{"formula": "RuLiF6", "sg": "No. 149", "xc": "PBEsol+U", "net moment [μB/atom]": 0.4}
{"formula": "ZnMnCl2", "sg": "No. 12", "case": "lattice parameters set to MnHgCl2 values", "xc": "PBEsol+SOC", "net moment [μB/atom]": 0.0}
{"formula": "MnAuCuGeSe4", "sg": "No. 82", "xc": "PBEsol+SOC", "net moment [μB/atom]": 0.6}
{"formula": "Sn2GaMn6Si3", "sg": "No. 65", "case": "under 16 GPa pressure", "xc": "TM", "remark": "doubtful", "net moment [μB/atom]": 0.1}